{"formula": "Mg15ReP8N24", "sg": "#1", "xc": "PBEsol0", "theoretical largest gap near E_F [eV]": 2.754, "theoretical electronic gap between occupied and empty levels [eV]": 2.754, "largest atomic spin magnetic moment [μB]": 1.539}
{"formula": "Cd5ZnS2Te4", "sg": "#1", "case": "neutral O_i defect, supercell of 24 atoms", "xc": "BEEF-vdW", "theoretical largest gap near E_F [eV]": 0.690, "theoretical electronic gap between occupied and empty levels [eV]": 0.690}